Within r2SCAN meta-GGA, Ba2PbV6O18 in C222 is found to have a highest Gamma-point phonon wavenumber of the calculated cell of 996.9 cm-1.
Al5GaP5Sb in P3m1 was studied in HISS, where its calculated lowest direct bandgap equals 1.252 eV.
Within PET-OMat-S (machine-learned potential), LuLaS2 in R3m is found to have a G_H of 49.79 GPa, a VRH Young's modulus of 124.5 GPa, an elastic stiffness c11 of 137.1 GPa, an elastic stiffness c12 of 49.05 GPa, an elastic stiffness c13 of 58.41 GPa and an elastic stiffness c33 of 142.7 GPa.
Within DFT (PBEsol), TiGe3O8 in C2/m is found to have a lowest zone-center optical phonon frequency (negative if imaginary) of 113.3 cm-1, a mean phonon thermal conductivity κ_ph at a temperature of 300 K of 19.64 W/(m K) and a Tr(κ_L)/3 at room temperature with zero isotopic mass variance of 20.09 W/(m K).
NaAuF4 in C2/m was studied in DFT (PBEsol), where its one-third of the trace of the high-frequency dielectric tensor equals 2.351 and its directionally averaged long-wavelength refractive index equals 1.533.
Within PBEsol+SOC, TiCoPdGa in I-4m2 (at 4 GPa) is found to have a density of states within about 0.2 eV of the Fermi energy of 0.474 states/eV per atom.
Within r2SCAN meta-GGA, SrRa4O5 in I4/m (constrained to the Ba4SrO5 lattice) is found to have a lowest zone-center optical phonon frequency (negative if imaginary) of 60.59 cm-1, a one-third of the trace of the high-frequency dielectric tensor of 4.029, a directionally averaged long-wavelength refractive index of 2.007 and a birefringence n_∥ − n_⊥ relative to the optic axis of 0.018.
Cu3HfS4 in P-43m was studied in r2SCAN-L, where its volume per atom equals 21 Å^3/atom.
Al2AgNi in R3m was studied in DFT (PBEsol), where its density of states within about 0.2 eV of the Fermi energy equals 0.450 states/eV per atom, its mean carrier speed at the Fermi energy equals 5.292 10⁵ m/s, its G_H equals 43.82 GPa, its VRH Young's modulus equals 116.9 GPa, its elastic stiffness c11 equals 166.5 GPa and its elastic stiffness c12 equals 97.49 GPa.
ordered In0.4Al0.6Sb in R3m was studied in DFT (PBEsol), where its volume per atom equals 31 Å^3/atom.
Within DD-RSH-CAM, calcium hafnate (CaHfO3) in R-3 is found to have a calculated energy gap of 8.2 eV.
Within MACE-MPA-0 (machine-learned potential), BaMgAu2Zn in I-4m2 is found to have a G_H of 17.82 GPa, a VRH Young's modulus of 47.31 GPa, an elastic stiffness c11 of 65.19 GPa, an elastic stiffness c12 of 34.90 GPa, an elastic stiffness c13 of 38.50 GPa and an elastic stiffness c33 of 56.78 GPa.
Within PET-MAD-S 1.6 (machine-learned potential), Zr3Ir2RhAl3 in P-62m is found to have a G_H of 48.92 GPa, a VRH Young's modulus of 132.3 GPa, an elastic stiffness c11 of 244.8 GPa, an elastic stiffness c12 of 92.52 GPa, an elastic stiffness c13 of 145.4 GPa and an elastic stiffness c33 of 143.1 GPa.
Zr3PtAl3Ge2 in P-62m was studied in PET-OMat-S (machine-learned potential) (remark: without LO-TO splitting), where its ω_max(Γ) equals 334 cm-1.
Within r2SCAN meta-GGA, MoGeSi in P4/mmm is found to have a volume per atom of 14 Å^3/atom.
Within HSE06 hybrid DFT, yttrium indium oxide (YInO3) in Pna2_1 (constrained to the BiInO3 lattice) is found to have a calculated lowest direct bandgap of 3.611 eV.